DFT results

| crystal | space group | theory | result |
|---|---|---|---|
| O6P2V | C2/c | r2SCAN+U | formation enthalpy -2.44 eV per atom |
| UWO6 | R-3 | HSE06 | highest Γ-point phonon frequency without LO–TO splitting (HSE06) 1010 1/cm |